the reaction HCOOH* → COOH* + H* on Ru(0001) precovered with 2.9 CH2CHCH2 per nm², 1.02 nm² cell by RPBE//rev-vdW-DF2 (remark: any barrier to entering the layer is left out) → apparent activation barrier, referenced to the gas-phase reactant 0.91 eV
reaction MoH2Cp2* → MoH2(Cp)* + (Cp)* on Mo(321) precovered with 1.8 (Cp) per nm², 1.67 nm² cell by r2SCAN+rVV10//rev-vdW-DF2 (remark: the same calculation in rev-vdW-DF2 missed its lab check on clean surfaces' barriers; the barrier may be far too high, as the path may not begin at the reactant's lowest pose; any barrier to entering the layer is left out) → apparent activation barrier, referenced to the gas-phase reactant -3.29 eV
Ir(CH2CHCH2)3* → Ir(CH2CHCH2)2(CH2CHCH)* + H* on Ir(211) precovered with 7.7 CO/nm², 1.82 nm² cell by RPBE//rev-vdW-DF2 (remark: any barrier to entering the layer is left out) → apparent activation barrier, referenced to the gas-phase reactant 2.48 eV
the reaction O2* → 2 O* on Rh(211) precovered with 1.7 acac per nm², 1.78 nm² cell, acac: acetylacetonate by rev-vdW-DF2 (remark: this method missed its lab check on clean surfaces' barriers; any barrier to entering the layer is left out) → apparent activation barrier, referenced to the gas-phase reactant -2.08 eV